Compound	Symmetry	Method	Resistivity times mean free path along worst axis [×10⁻¹⁶ Ω m²]
orthorhombic Zr3AgN	Cmcm	r2SCAN	21.5